Calculated properties

Calculations on the surface reaction cyclo[CH(SiH3)CHCHCHCH](ads) → cyclo[CH(SiH2)CHCHCHCH](ads) + H(ads) on tetragonal MoSi2(112) (Si termination) with optB88-vdW//rev-vdW-DF2 (remark: the same calculation in rev-vdW-DF2 missed its lab check) yield an Ea from the adsorbed reactant of 1.16 eV and a transition-state energy referenced to the vapour-phase reactant of -0.58 eV. Calculations on the reaction RhClBr⁺(g) → RhCl⁺(g) + Br(g) with ωB97M-V//ωB97X-D3(BJ) (remark: not checked against measurements; a ground state's spin is unsure) yield an E_diss at 0 K of 1.52 eV. With ωB97M-V//ωB97X-D3(BJ), we obtain for the product complex of the gas-phase reaction Si(CH3)2(N(CH3)2)2 + Si(OCH3)(OSiH3)3 → Si(CH3)2(OCH3)(N(CH3)2) + Si(OSiH3)3(N(CH3)2) (singlet; second reactant: a molecular model of a methoxy group; surface modeled: silica) (remark: not checked against measurements) an enthalpy relative to the separated reactants at 298 K of -36.8 kJ/mol. Calculations on the gas-phase dissociative ionization e⁻ + SnH3(NHMe) → SnH2(NHMe) + H⁺ + 2 e⁻ with CCSD(T)//ωB97X-D3(BJ) (remark: not checked against measurements) yield a thermochemical threshold at 0 K of 16.67 eV. With LDA, we obtain for HfO2 (polar orthorhombic, No. 29) doped with Sc and Ta on 6.25% and 6.25% of the cation sites respectively (fully relaxed Hf28Sc2Ta2O64 supercell, one special quasi-random structure) (remark: not checked against measurements) a theoretical band gap (counting any defect levels) of 3.73 eV. Calculations on gaseous AsH2Ph (name: phenylarsine) with ωB97X-D3(BJ) yield a zero-point vibrational energy of 2.929 eV. Calculations on zinc blende GaN with Sc on 20.8% of the cation sites (stress-free, one quasi-random Ga38Sc10N48 cell) with r2SCAN+rVV10 yield an effective coordination number of Ga of 4.0, a mean Ga bond length of 1.956 Å, an effective coordination number of Sc of 4.0, a mean Sc bond length of 2.067 Å, an effective coordination number of N of 3.9 and a mean N bond length of 1.973 Å. Calculations on interstitial C at the Σ5 (310)[001] symmetric tilt grain boundary in CsCl-type RuAl (1.18 solute atoms per nm²) with LAK + Landauer transport (remark: the same calculation in r2SCAN missed its lab check on pure metals' clean boundaries; may not be converged) yield an increase in resistance-area product over the clean boundary of -0.24 fΩ m², an AR of 2.33 fΩ m², an electron reflection coefficient R (mean) of 75.2 % and an areal Landauer conductance of 0.3231 ×10¹⁵ S/m². Calculations on selenium at the Σ5 (310)[001] symmetric tilt grain boundary in fcc copper (area per solute atom of 0.81 nm²) with RPBE (remark: only its sign in r2SCAN was checked against measurements) yield a change in ideal work of separation per segregant atom, Rice-Wang thermodynamic model, segregant at its most favourable site on either fracture surface (negative if embrittling) of -1.63 eV. Calculations on Al-W co-doped m-Hf0.5Zr0.5O2 (P21/c), 6.25 cat% Al and 3.12 cat% W (fully relaxed Zr15Hf14Al2WO64 supercell, one special quasi-random structure) with r2SCAN+rVV10 yield a monoclinic angle of 98.9 degrees and a volume per cation site of 34.30 Å^3. Calculations on a C atom (in C2H5; bonded to 2 H and C, and to Si of the surface) of reacted GaEt3 (split into C4H10Ga (on Si) and C2H5 (on Si)) on clean (100) surface of silicon with p(2×2) ordering of buckled dimers (surface concentration Γ = 0.85 nm⁻²) with HSE06 ΔSCF on r2SCAN+rVV10 geometries (remark: its lab check passed, but had no case like this; other products may be lower) yield a C 1s BE (vs. E_vac of the adsorbate-free surface, one-point calibration to experiment) of 289.23 eV. Calculations on Cl substituting for Sc at the Al3Sc(111)/Ti-terminated TiN(111) coincidence interface (interfacial solute density of one atom per 0.87 nm², 1:4 surface cells in coincidence at 0°, TiN side strained by -3.4% and -3.4%) with RPBE (remark: the same calculation in r2SCAN missed its lab check; an idealized interface, with no sites tried inside the TiN; the conductor would break within itself first) yield a Rice-Wang ΔW_sep per solute, solute retained on the cleaved Al3Sc surface (< 0 embrittling) of -1.13 eV.